Calculated properties

DFT-PBEsol gives monoclinic KO3Cl an average bond length from Cl to its 3 closest atoms of 1.499 Å.
DFT-r2SCAN gives Y4N2Br3Cl3 (Cm, no. 8) an average bond length from Cl to its 3 closest atoms of 2.790 Å and an average bond length from Br to its 3 closest atoms of 2.944 Å.
rVV10 gives YGaI2Cl2 (P-1, no. 2) an average bond length from Cl to its 3 closest atoms of 2.862 Å.